CrLaCl$_{2}$F$_{4}$ in I4/mmm, #139
functional: hybrid DFT (HSE06)
remark: doubtful: the cell and its end members may not have kept one structure
formation energy referenced to the Fm$\bar{3}$m phases of LaCrF$_{6}$ and LaCrCl$_{6}$: -8.646 meV per atom